Calculated properties

HfTiO4 [P2_1/c]
functional: HSE
theoretical E_g^dir: 3.74 eV
theoretical E_g (with SOC): 3.74 eV
expt.: HfTiO4 (orthorhombic, Pbcn): optical gap = 3.42 eV (film, as deposited, indirect allowed transition, XPS Hf:Ti 0.48:0.52, optical absorption)

BaGe2Sb2 [P4_2mc]
functional: r²SCAN
density ρ: 5.51 g cm⁻³
cohesive energy per atom: 3.43 eV/atom
DOS at the Fermi level: 0.093 per eV per atom

TiBr2 [P6_3/mmc]
functional: r2SCAN+D4
net magnetization: 0.0 Bohr magnetons per atom

Hf2Co2SnTe [P-4m2], (001) surface, no spin
functional: r2SCAN+rVV10
remark: may be polar
surface energy γ: 2.4 J/m²